When LiNbRhTl in F-43m, no. 216 is calculated with WC, the CBM effective mass is 0.34 mₑ. We ran r²SCAN on CuGaC4N4 in P-43m, no. 215 (under uniaxial strain of +1.5% in the [111] direction, other dimensions fixed) and found that its mean NN distance is 1.314 Å, its shortest Cu–neighbor distance in the first coordination shell is 1.939 Å and its longest Cu bond length in the first coordination shell is 1.942 Å. When zincblende magnesium selenide ([001], [110] shear strain component = +2.4%) is calculated with TASK, the computed minimum vertical band gap is 5.003 eV. In experiments on unstrained MgSe (zinc blende, F-43m), the band gap is 4.05 eV (300 K). When Ca2MnO3 in Immm, no. 71 is calculated with HSEsol, the largest local spin magnetic moment μ_spin is 2.844 μ_B. We ran SCAN on CaClI in C2/m, no. 12 (under uniaxial strain of +3% in the [001] direction, other dimensions fixed) and found that its computed minimum vertical band gap is 4.650 eV. When 1T-hafnium disulfide is calculated with rVV10, the frequency of the lowest Γ-point optical mode (negative values denote imaginary frequencies) is 136.4 cm-1, the Tr(κ_L)/3 at 300 K is 10.36 W/m·K, the lattice thermal conductivity perpendicular to the c axis at 300 K is 13.98 W/m·K, the c-axis lattice thermal conductivity at 300 K is 3.120 W/m·K and the isotopically pure lattice thermal conductivity κ_pure at 300 K, averaged over x, y and z is 10.42 W/m·K. When Tl2InH3F6 in C2/m, no. 12 is calculated with r²SCAN, the CBM effective mass is 0.58 mₑ. We ran r2SCAN+rVV10 on PbH4 in C2/c (at 8 GPa) (remark: without LO-TO splitting) and found that its ω_max(Γ) is 4241 cm-1. When HgPbF6 in R-3, no. 148 (cell parameters taken from HgSnF6) is calculated with r²SCAN (remark: without LO-TO splitting), the ω_max(Γ) is 525 cm-1. We ran r²SCAN on Hf3Si2 in P4/mbm, no. 127 (ε_biax = -1% in the (001) plane) (remark: without LO-TO splitting) and found that its ω_max(Γ) is 434 cm-1. When hcp silver (ε_biax = -2% in the (11-20) plane) is calculated with HSE06 (remark: without LO-TO splitting), the ω_max(Γ) is 175 cm-1. We ran mBEEF on MgHg2ZnTe4 in P3m1, no. 156 and found that its cell volume per atom is 33.0 Å3/atom.